First-principles data

## monoclinic ZrO2 (space group P21/c), N on O's site next to interstitial F, charge -1, spin 1/2, on the O site with 3 Zr at a mean 2.09 Å, about C1 symmetry, nucleus: Zr with 6 O at 2.07 to 2.35 Å, 1 N at 2.13 Å and 1 F at 2.54 Å, 2.13 Å from the atom with the most spin
r2SCAN on HSE06 geometries results
remark: this charge is never the stable one; the isotropic part lacks core polarization; in a test radical the isotropic part was over 25% off the all-electron value
axial ⁹¹Zr hyperfine coupling b (A∥ = a + 2b): -1.96 MHz

## ordered Hf0.5Zr0.5O2 (space group No. 7), Sc–W defect pair (Sc(Hf)–W(Hf)), polar orthorhombic phase, Hf and Zr in alternate (001) planes, charge 0, spin 1/2, about C1 symmetry, nucleus: Zr with 7 O at 2.03 to 2.25 Å, 3.47 Å from the atom with the most spin
PBEsol on HSE06 geometries results
remark: hardly checked against measurements for such a metal; the isotropic part lacks core polarization
axial ⁹¹Zr hyperfine coupling b (A∥ = a + 2b): -0.35 MHz